Calculated properties

r²SCAN run on ZnO (space group P6_3mc) doped with 8.8×10²⁰ cm⁻³ of Sb replacing 2.08% of the Zn atoms, periodic dopant array, charge state q = 0, cell fixed to the undoped r2SCAN lattice, local symmetry 3m, no SOC (remark: not checked against measurements; another form is close in energy, and other methods may prefer it) finished: Fermi level above the conduction band edge (undoped host with as many electrons in jellium) = 1.064 eV
HSE06 on r2SCAN geometries run on bulk GaN (P63mc) in which germanium occupies 2.78% of the gallium positions (impurity density 1.2×10²¹ cm⁻³), non-SOC calculation, ordered array of neutral impurities, host at its undoped r2SCAN lattice constants (remark: not checked against measurements) finished: Fermi level above the conduction band edge = 1.359 eV
TASK on r2SCAN geometries run on ZnO (space group P6_3mc) doped with 8.8×10²⁰ cm⁻³ of Al replacing 2.08% of the Zn atoms, non-SOC calculation, ordered array of neutral impurities, host at its undoped r2SCAN lattice constants (remark: not checked against measurements) finished: Fermi level above the conduction band edge (undoped host with as many electrons in jellium) = 0.987 eV
TASK on r2SCAN geometries run on Nb-substituted InGaZnO4 (R3m, 25% of the Zn sublattice, 3.1×10²¹ cm⁻³), crystalline, Ga and Zn in distinct layers, ordered neutral dopants, lattice constants fixed at pristine r2SCAN values, SOC neglected (remark: not checked against measurements) finished: Fermi level above the conduction band edge (undoped host with as many electrons in jellium) = 1.933 eV
r²SCAN run on cubic SiC (3C, F-43m) with 3.7% of the silicon atoms replaced by antimony (1.8×10²¹ cm⁻³), non-SOC calculation, ordered array of neutral impurities, host at its undoped r2SCAN lattice constants (remark: not checked against measurements) finished: Fermi level above the conduction band edge (undoped host with as many electrons in rigid bands) = 0.711 eV, density of states at the Fermi level (undoped host with as many electrons in rigid bands) = 4.3e+21 per eV per cm³
TASK on r2SCAN geometries run on Ge:P (Fd-3m, [P] = 6.8×10²⁰ cm⁻³, 1.56% of Ge sites), neutral dopants on a regular lattice, r2SCAN cell of the dopant-free crystal, SOC off, L valley used for the CBM (remark: not checked against measurements; the sampled k-points may miss some valleys) finished: Fermi level above the conduction band edge (undoped host with as many electrons in jellium) = 0.419 eV
HSE06 on r2SCAN geometries run on GaAs (space group F-43m) doped with 6.9×10²⁰ cm⁻³ Te occupying 3.12% of the As sublattice, non-SOC calculation, ordered array of neutral impurities, host at its undoped r2SCAN lattice constants (remark: not checked against measurements) finished: Fermi level above the conduction band edge (undoped host with as many electrons in rigid bands) = 0.740 eV, density of states at the Fermi level (undoped host with as many electrons in rigid bands) = 4.4e+21 per eV per cm³
LAK on r2SCAN geometries run on Hf-substituted InGaZnO4 (R3m, 11.1% of the Zn sublattice, 1.4×10²¹ cm⁻³), crystalline, Ga and Zn in distinct layers, ordered neutral dopants, lattice constants fixed at pristine r2SCAN values, SOC neglected (remark: not checked against measurements) finished: Fermi level above the conduction band edge = 1.806 eV
r²SCAN run on P-4m2 phase of Si3Ge with antimony substituted for 2.08% of its silicon atoms (7.5×10²⁰ dopants per cm³), ordered alloy, periodic array of neutral dopants, site beside 2 Si and 2 Ge, at the undoped r2SCAN lattice, site symmetry mm2, no spin-orbit coupling (remark: not checked against measurements; another form is close in energy, and other methods may prefer it; the sampled k-points may miss some valleys) finished: Fermi level above the conduction band edge (undoped host with as many electrons in jellium) = 0.397 eV
r²SCAN run on As-doped 4H-SiC (P6₃mc, 0.781% of Si sites substituted, 3.8×10²⁰ cm⁻³), uncharged dopants in a regular array, each on a quasi-cubic site next to 4 carbon atoms, r2SCAN lattice as before doping, 3m symmetry at the dopant, SOC ignored (remark: not checked against measurements; another form is close in energy, and other methods may prefer it) finished: Fermi level above the conduction band edge (undoped host with as many electrons in jellium) = 0.212 eV
HSE06 on r2SCAN geometries run on cubic SiC (3C, F-43m) with 6.25% of the silicon atoms replaced by tellurium (3.0×10²¹ cm⁻³), non-SOC calculation, ordered array of neutral impurities, host at its undoped r2SCAN lattice constants (remark: not checked against measurements) finished: Fermi level above the conduction band edge (undoped host with as many electrons in rigid bands) = 1.439 eV, density of states at the Fermi level (undoped host with as many electrons in rigid bands) = 7.9e+21 per eV per cm³
r²SCAN run on Si3Ge (P-4m2) with Bi on 2.08% of the Ge sites (2.5×10²⁰ cm⁻³), ordered alloy, periodic array of neutral dopants, at the undoped r2SCAN lattice, no spin-orbit coupling (remark: not checked against measurements; the sampled k-points may miss some valleys) finished: Fermi level above the conduction band edge (undoped host with as many electrons in jellium) = 0.252 eV
LAK on r2SCAN geometries run on Si3Ge (P-4m2) with As on 12.5% of the Ge sites (1.5×10²¹ cm⁻³), ordered alloy, periodic array of neutral dopants, at the undoped r2SCAN lattice, no spin-orbit coupling (remark: not checked against measurements; the sampled k-points may miss some valleys) finished: Fermi level above the conduction band edge (undoped host with as many electrons in jellium) = 0.492 eV
HSE06 on r2SCAN geometries run on Ge:As (Fd-3m, [As] = 8.1×10²⁰ cm⁻³, 1.85% of Ge sites), neutral dopants on a regular lattice, r2SCAN cell of the dopant-free crystal, SOC off, L valley used for the CBM (remark: not checked against measurements; the Fermi level is uncertain; the sampled k-points may miss some valleys) finished: Fermi level above the conduction band edge = 0.471 eV
LAK on r2SCAN geometries run on InAs (space group F-43m) doped with 6.6×10²⁰ cm⁻³ Se occupying 3.7% of the As sublattice, neutral dopants in a periodic supercell, lattice constants fixed at the undoped r2SCAN+rVV10 values, without SOC (remark: not checked against measurements) finished: Fermi level above the conduction band edge (undoped host with as many electrons in rigid bands) = 1.214 eV, density of states at the Fermi level (undoped host with as many electrons in rigid bands) = 3.6e+21 per eV per cm³
LAK on r2SCAN geometries run on ZnO (space group P6_3mc) doped with 8.8×10²⁰ cm⁻³ of Zr replacing 2.08% of the Zn atoms, non-SOC calculation, ordered array of neutral impurities, host at its undoped r2SCAN lattice constants (remark: not checked against measurements) finished: Fermi level above the conduction band edge (undoped host with as many electrons in rigid bands) = 1.437 eV, density of states at the Fermi level (undoped host with as many electrons in rigid bands) = 2.6e+21 per eV per cm³